## scandium monosilicide (space group Pnma, no. 62)
DFT-LDA results
remark: doubtful: it includes the strain energy of another functional's geometry
formation energy: -0.90 eV per atom

## AgHg$_{2}$AlSe$_{4}$ (100) surface (space group I-42m, no. 121), 6.0 Å thick film
r2SCAN meta-GGA results
surface energy: 0.33 J/m²

## silver indium diselenide (space group R-3m, no. 166), point defect $\mathrm{Bi_{Se}}$, site fraction 1/26
DFT (PBEsol) results
lattice constant a: 3.954 Å
lattice constant c: 19.43 Å
mean distance from the doped site to its 6 nearest neighbours: 2.952 Å
change in volume per atom: 1.119 %

## Al$_{3}$AsSb$_{2}$ (100) surface (space group I-4m2, no. 119), 4.3 Å thick film
HISS results
ionization potential: 5.81 eV

## Pd$_{2}$AgSb (space group Fm-3m, no. 225)
HSE06 hybrid DFT results
remark: doubtful: it includes the strain energy of another functional's geometry
formation energy: -0.45 eV per atom

## In$_{2}$Ga$_{5}$As$_{2}$Sb$_{5}$ (space group P1, no. 1), point defect $\mathrm{Sn_{Ga}}$ (site 2 of 5), site fraction 1/10
r2SCAN-L results
calculated gap between filled and empty levels: 0.000 eV

## Lu2PdCu (space group Pmc21)
r2SCAN meta-GGA results
density: 10.61 g/cm³
mean distance to the nearest neighbour: 2.795 Å
lattice constant a: 4.438 Å
lattice constant b: 5.354 Å
lattice constant c: 6.845 Å
mean distance from Pd to its 9 nearest neighbours: 2.861 Å

## Nb$_{6}$Si$_{5}$ (space group C2/c, no. 15)
r2SCAN+rVV10 results
density of states within about 0.4 eV of the Fermi level: 0.493 states/eV per atom